With DD-PBE0 on HSE06 geometries, we obtain for substitutional Se in Si (silicon) (charge +1, spin 1/2, about Td symmetry, nucleus: Si with 4 Si at 2.35 to 2.36 Å, 3.71 Å from the atom with the most spin, mean of 12 alike) a net spin within the atom's Voronoi cell of 0.009 electrons. Calculations on a C atom occupying an O lattice site next to a F atom occupying an O lattice site in monoclinic hafnium oxide (charge +2, spin 1/2, on the O site with 3 Hf at a mean 2.08 Å and the O site with 3 Hf at a mean 2.08 Å, about C1 symmetry, nucleus: Hf with 7 O at 2.03 to 2.23 Å, 3.14 Å from the atom with the most spin) with hybrid DFT (HSE06) yield a net spin within the atom's Voronoi cell of 0.010 electrons, a net s-electron spin within the atom's projector augmented-wave sphere of 0.001 electrons, a PAW-sphere p spin population of the atom of 0.001 electrons and an integrated d spin density inside the atomic PAW sphere of 0.008 electrons.